DFT results

Within GGA-PBEsol, the P_Ru substitution at the CSL Σ9 (221)[11̄0] symmetric tilt boundary in RuAl (CsCl structure) (area per solute atom of 0.80 nm²) (remark: not checked against measurements) is found to have a ΔE_seg for the lowest-energy segregation site, bulk RuAl substitutional reference (negative = attractive) of -1.84 eV.

Within HSE, diffusion of interstitial Ca in CuAu-I ordered InGaAs₂ (an ordered alloy, path: the lowest for long-range travel within one plane, charge +2) (remark: a rival form or path lies close; not checked against measurements) is found to have a migration volume (positive if pressure raises the barrier) of 6.9 Å3, a biaxial strain sensitivity of the activation energy for migration, (001) plane, tension positive of -35 meV/%, a minimum strain derivative of the migration barrier over orientations, for tensile strain under uniaxial stress along [100] of the tetragonal cell of -61 meV/% and a maximum strain derivative of the migration barrier over orientations, for tensile strain under uniaxial stress along [100] of the tetragonal cell of 27 meV/%.

Within PBEsol on HSE06 geometries, Cl replacing C neighboring Ti replacing Si in 4H-SiC (4H polytype, charge -1, spin 1, on the quasi-cubic site of C and the quasi-cubic site of Si, about Cs symmetry, nucleus: Si with 4 C at 1.81 to 1.91 Å, 3.17 Å from the atom with the most spin, mean of 2 alike) (remark: the isotropic part lacks core polarization) is found to have a ²⁹Si a_iso of -9.12 MHz and a b(²⁹Si) (A∥ = a + 2b) of -0.44 MHz.

The band of the O-C stretch of CH bonded to two C and O (mixed with the C-C stretch of CH3 bonded to C; rock of CH3 bonded to C; one mode per cell) at the reacting site after the step AlMe2(OiPr) → AlMe(OiPr)* + Me* on bare Ru(0001) (1.0 nm² cell) was studied in GGA-PBEsol (remark: such values missed their lab check in r2SCAN+rVV10; the product may have lower forms), where its harm. freq. equals 932 cm⁻¹.

Within r2SCAN+rVV10, a Cl atom (bonded to Hf of the surface; accepting an H bond from O) of reacted GeCl4 (split into Cl3Ge (on Hf and O) and Cl (on Hf)) on hydroxylated (1̄11) face of monoclinic-phase HfO₂ bearing 2.3 terminal and 2.3 bridging OH groups per square nanometer (at a coverage of 0.76/nm²) (remark: other products may be lower) is found to have a Cl–Hf(surf) bond length of 2.55 Å, a H···A distance as acceptor A in O–H···A of 1.95 Å and a vertical offset Δz from the highest non-H atom of the pre-adsorption surface of 0.8 Å.

the reactant complex of the gas-phase oxidative addition Rh(MeCp) + CH3CH2I → Rh(C2H5)(MeCp)I (triplet spin state) was studied in r2SCAN-D4//ωB97X-D3(BJ) (remark: not checked against measurements), where its enthalpy minus the summed enthalpies of the isolated reactants, all at 298 K equals -117.5 kJ mol⁻¹.

Within r2SCAN+rVV10, the reaction N-W(NtBu)2(NMe2)* + N2H4 → N-W(NtBu)2(NHNH2)* + HNMe2 (co-reactant's ligand exchange; following N-H* + W(NtBu)2(NMe2)2 → N-W(NtBu)2(NMe2)* + HNMe2; the grafted W is bonded to one NH of the surface) on β-phase Si₃N₄(0001) at coverages of 6.0 NH₂ nm⁻² and 6.0 NH nm⁻² (computational cell spanning 1.50 nm^2) (remark: not checked against measurements) is found to have a pre-reaction adsorption energy (negative = energetically favorable) of -0.51 eV, a net energy change from isolated reactants to isolated products of 0.04 eV, a reaction energy from separated reactants to separated products at the most favorable site found of -0.06 eV, a reaction energy ΔE_r before product desorption, referenced to the separated reactants of -0.41 eV and an energy cost of releasing the product molecule from the surface into the gas phase of 0.44 eV.

A P vacancy neighboring an interstitial H atom in cubic GaP (charge -1, spin 1/2, about Cs symmetry, nucleus: P with 4 Ga at 2.35 to 2.40 Å, 2.4 Å from the atom with the most spin) was studied in DD-PBE0 on HSE06 geometries, where its local spin population from Voronoi analysis equals 0.075 electrons.

Within r2SCAN+rVV10//rev-vdW-DF2, the reaction I2* → 2 I* on Co/Si-terminated CoSi2(110) (remark: the same calculation in rev-vdW-DF2 missed its lab check; no saddle, as the path falls straight to the products; a reactant or product has no intact minimum) is found to have a highest energy on the proposed pathway, relative to the vapor-phase reactant of -1.36 eV.

the gas-phase dissociative ionization e⁻ + GaCl2(iPr-amd) → GaCl(iPr-amd)⁺ + Cl + 2 e⁻ (iPr-amd: N,N'-diisopropylacetamidinato) was studied in PBE0-D3(BJ)//ωB97X-D3(BJ) (remark: not checked against measurements), where its 0 K thermochemical threshold energy equals 10.37 eV.

the reactant complex of the gas-phase protolysis TaH3Cp2 + HCl → TaH3CpCl + CpH (singlet state) was studied in PBE0-D3(BJ)//ωB97X-D3(BJ) (remark: not checked against measurements), where its enthalpy minus the summed enthalpies of the isolated reactants, all at 298 K equals -34.4 kJ mol⁻¹.

Within HISS + transition-state theory with a kT/h prefactor, a C dangling bond back-bonded to three Si atoms near the interface of SiO₂ on the polar (0001) and (000-1) faces of 4H-SiC (0.8 Å into the 4H-SiC from interface 2, the C face, (000-1), of 4H-SiC against SiO2, total charge +1, reaction: among the atoms of C-H + H in a bond of the channel, a step that breaks C-H and Si-H and forms C-H and C-Si) (remark: one path at one site in one model; a more direct path may be much lower; the same calculation in HSE06 missed its lab check) is found to have a log10 k_f (k_f in s⁻¹, ZPE-corrected) at 125 °C of 1.4 and a log10 k_f (k_f in s⁻¹, ZPE-corrected) at 400 °C of 6.3.

A surface Ta atom (bonded to 10 Ta, and to Si and Cl of the adsorbate; 0.1 Å above the adsorbate-free surface's top heavy atom; Ta-Ta 2.79 to 3.56 Å, Ta-adsorbate Si 2.50 Å, Ta-adsorbate Cl 2.54 Å) beside reacted SiHCl3 (split into ClSi (on Ta), H (on Ta) and 2 × Cl (on Ta)) on uncovered (110) face of tantalum (at a coverage of 0.81/nm²) was studied in RPBE ΔSCF on r2SCAN+rVV10 geometries (remark: its lab check passed, but had no case like this; other products may be lower), where its Ta 4f7/2 BE (vs. E_F, one-point calibration to experiment) equals 21.89 eV and its E_B(Ta 4f7/2) − E_B(substrate Ta 4f7/2) equals 0.32 eV.

An ordered monolayer of the amine C4H11N (R-NH2 → RNH2*, R = butyl) on clean Al(111) single-crystal surface (areal density 4.84 nm⁻², 1-molecule supercell) was studied in rev-vdW-DF2 (remark: this kind of calculation missed its lab check), where its monolayer thickness (top atom of the uncoated surface to top atom of the molecules, excluding H) equals 6.7 Å.

Within LDA, polar Pca2₁ HfO₂ with cation-site fractions of 3.12% Ba and 3.12% Mo (unstressed, a single quasi-random Hf₃₀BaMoO₆₄ supercell, uniform P reversal in which polar and spacer layers trade places) (remark: not checked against measurements) is found to have an energy of the switched state relative to the initial state, with the dopant sites unchanged of 0.4 meV per formula unit and a ½ΔP on switching, c-axis component of 56.2 μC cm⁻².

Si-terminated C49-TiSi₂(021) with Hf in place of one Si atom 5.4 Å below the surface (a shortest, c intermediate, b longest axis) was studied in RPBE on rescaled rev-vdW-DF2 geometries (remark: the same calculation in rev-vdW-DF2 missed its lab check on pure metals; the real surface would probably be partly covered by its own adatoms), where its E_f(Hf_Si) with respect to solid Hf and Si equals 1.29 eV.